DFT results

formula  space group  system  method  remark  energy relative to the P63/mmc structure [meV/atom]
mercury bismuth oxide (HgBiO2)  C2/m  -  PBE+D3  doubtful: it includes the strain energy of another functional's geometry  -140.9
intermetallic MnZn3  P-6m2  -  revTPSS  not the ground state; doubtful: it includes the strain energy of another functional's geometry  84.05
TiAs  F-43m  -  LDA  doubtful: it includes the strain energy of another functional's geometry  784.7
rock-salt GeC  Fm-3m  -  r²SCAN+D3(BJ)  doubtful: it includes the strain energy of another functional's geometry  350.9
gallium telluride (GaTe)  R3m  -  rev-vdW-DF2  -  -1.94
Ag  R-3m  -  PBE  doubtful: it includes the strain energy of another functional's geometry  1.47
gamma-CuBr  F-43m  started as zinc blende  LDA  -  -52.53
CuSn3  Pm-3m  -  PBEsol  doubtful  56.78
WC-type VN  -  -  GFN1-xTB (tight binding)  -  -1.05
WC-type HfN  -  -  WC  doubtful: it includes the strain energy of another functional's geometry  365.8
c-BN  -  -  PET-OMat-S (machine-learned potential)  doubtful: it includes the strain energy of another functional's geometry  34.36
Ge  P43212  -  optB88-vdW  doubtful  101.7
hcp Mg  P63/mmc  started as hcp  LDA  doubtful: it includes the strain energy of another functional's geometry  -6.52
tetragonal TiSrO3  -  -  PBEsol+U  doubtful: it includes the strain energy of another functional's geometry  -56.46
NiSb  Fm-3m  -  MACE-MPA-0 (machine-learned potential)  -  286.5
anti-NiAs-type NbN  -  started as NiAs type  PW91  doubtful: it includes the strain energy of another functional's geometry  131.1
iron sulfide (FeS)  P-62c  -  SevenNet-l3i5 (machine-learned potential)  doubtful: it includes the strain energy of another functional's geometry  -0.44
C15 Zn2Mg  -  started as R32  r2SCAN  doubtful  0.46
rocksalt SrO  Fm-3m  -  RPBE  -  -94.43
Cu  Fm-3m  -  PBE+D3(BJ)  doubtful: it includes the strain energy of another functional's geometry  -3.77
intermetallic Ba3Ca  Pm-3m  -  r2SCAN  -  8.51
6H-SiC  -  -  GFN1-xTB (tight binding)  -  -415.4
ZrN  P-6m2  -  PW91  doubtful: it includes the strain energy of another functional's geometry  335.8
orthorhombic TiBaO3  -  -  rigid-ion Morse (force field)  doubtful  -29.95
rhombohedral graphite (C)  R-3m  started as R-3m (form 2)  r2SCAN  doubtful: it includes the strain energy of another functional's geometry  -3.01
intermetallic MgZn  P-6m2  -  r2SCAN  doubtful: it includes the strain energy of another functional's geometry  92.40
InS  C2/m  -  PBE+D3(BJ)  -  -15.18
copper selenide (CuSe)  P63mc  -  PBEsol+D3(BJ)  doubtful: it includes the strain energy of another functional's geometry  16.35
silver copper nitride (AgCuN)  P-6m2  -  PBE+D2  doubtful: it includes the strain energy of another functional's geometry  -169.2
SrMnO3  C2221  -  SevenNet-0 (machine-learned potential)  not the ground state  -6.25
zincblende AlN  -  -  PET-OMat-S (machine-learned potential)  -  -93.15
copper sulfide (CuS)  Fm-3m  -  r2SCAN  doubtful: it includes the strain energy of another functional's geometry  119.9